DFT results

* BaLaAuSe3 (Cmcm): GW (G0W0@r2SCAN) QP renormalization factor Z_VBM 0.77, Z_CBM 0.80, theoretical band gap with SOC 2.33 eV, theoretical minimum direct band gap with spin-orbit coupling 2.33 eV
* ordered Ga0.875Al0.125P (F-43m): GW (G0W0@r2SCAN) QP renormalization factor Z_VBM 0.78, Z_CBM 0.80, theoretical band gap with SOC 2.38 eV
* CuIn5Se4S4 (P-42m): GW (G0W0@r2SCAN) QP renormalization factor Z_VBM 0.66, Z_CBM 0.76
* CuAuSe4 (P21/m): GW (G0W0@HSE06) QP renormalization factor Z_VBM 0.75, Z_CBM 0.77
* LuYO2(O2) (Cm): GW (G0W0@r2SCAN) QP renormalization factor Z_VBM 0.78, Z_CBM 0.81
* Ag2CdGeTe2Se2 (Fmm2): GW (G0W0@HSE06) QP renormalization factor Z_VBM 0.75, Z_CBM 0.77
* ceria (CeO2): GW (G0W0@r2SCAN) QP renormalization factor Z_VBM 0.71, Z_CBM 0.59
* zinc oxide (R3m): GW (G0W0@r2SCAN) QP renormalization factor Z_VBM 0.75, Z_CBM 0.82
* AgAsS (Pnma): GW (G0W0@HSE06) QP renormalization factor Z_VBM 0.76, Z_CBM 0.78
* CuHg2AlS4 (I-4): GW (G0W0@r2SCAN) QP renormalization factor Z_VBM 0.68, Z_CBM 0.76
* PtGeSe (Pca21): GW (G0W0@r2SCAN) QP renormalization factor Z_VBM 0.78, Z_CBM 0.78
* La2Hf2O5Se2 (I4/mmm): GW (G0W0@r2SCAN) QP renormalization factor Z_VBM 0.79, Z_CBM 0.80
* SrCuSF (P4/nmm): GW (G0W0@r2SCAN) QP renormalization factor Z_VBM 0.73, Z_CBM 0.81
* PbCl2-type thorium disulfide (Pnma): GW (G0W0@r2SCAN) QP renormalization factor Z_VBM 0.77, Z_CBM 0.79
* Cu2HgSnTe2Se2 (C2): GW (G0W0@HSE06) QP renormalization factor Z_VBM 0.71, Z_CBM 0.74
* La3BiO6 (R-3): GW (G0W0@r2SCAN) QP renormalization factor Z_VBM 0.77, Z_CBM 0.81